[r2SCAN] Ru16AuSi15 (110) in Fm-3m: surface energy = 1.70 J/m2
[r2SCAN+rVV10] Sr2RhCu (0001) in R3m: surface energy = 0.37 J/m2
[r2SCAN] CaAgSb (210) in Pnma: surface energy = 0.58 J/m2
[r2SCAN] antiperovskite manganese copper nitride (111): surface energy = 1.93 J/m2
[r2SCAN+rVV10] BaBiO2Cl (130) in Cmcm: surface energy = 0.51 J/m2
[r2SCAN] MnFeCo6 (211) in Amm2: surface energy = 2.63 J/m2
[r2SCAN+rVV10] ThTiO4 (103) in I41/a: surface energy = 1.47 J/m2
[r2SCAN+rVV10] La5Sb4I (010) in Immm: surface energy = 0.63 J/m2
[r2SCAN] La4Mg3O9 (001) in Cc (remark: may be polar): surface energy = 1.00 J/m2
[r2SCAN+rVV10] RuAl3 (111) in P42/mnm (remark: may be polar): surface energy = 1.89 J/m2
[PBEsol] LN-type zinc tin trioxide (01-15) (remark: may be polar): surface energy = 1.49 J/m2
[r2SCAN+rVV10] Pb2ZrTiO6 in P4mm, (211) surface: surface energy = 1.19 J/m2
[r2SCAN] NbReSi (101) in Pnma: surface energy = 2.41 J/m2
[r2SCAN] Zr15VO32 (02-1) in P1: surface energy = 1.33 J/m2
[r2SCAN] HfTiO4 in Cmmm, (111) surface: surface energy = 1.31 J/m2
[r2SCAN] CaMg3Cu (041) in Cmmm: surface energy = 0.84 J/m2